DFT results

baddeleyite (zirconium dioxide), La–Nb defect pair (LaZr–NbZr), charge +1, spin 1/2, about C1 symmetry, nucleus: Nb with 7 O at 1.87 to 2.30 Å, part of the defect, 4.65 Å from the atom with the most spin; DFT-HSE06 (remark: transition-metal guests' couplings missed their lab check; a lower, rearranged state exists); isotropic part of the ⁹³Nb hyperfine tensor: -0.32 MHz; anisotropic hyperfine constant b of ⁹³Nb (A∥ = a + 2b): 0.20 MHz
β-gallium(III) oxide in C2/m, monoclinic, Nb on the Ga site (NbGa), charge +1, spin 1/2, on the Ga site with 6 O at a mean 2.00 Å, about Cs symmetry, nucleus: Nb with 6 O at 1.97 to 2.14 Å, part of the defect and with the most spin; DD-PBE0 on HSE06 geometries (remark: transition-metal guests' couplings missed their lab check; much of the isotropic part may be the PAW potential's error; the PAW potential put a test molecule's isotropic part far off; the orbital term is left out, and may be large); isotropic part of the ⁹³Nb hyperfine tensor: -157 MHz